DFT results

* rhombohedral AlBi₂O₆Ru (R3̄), +1% (0001) biaxial strain: HSEsol calculated band-gap energy 0.00 eV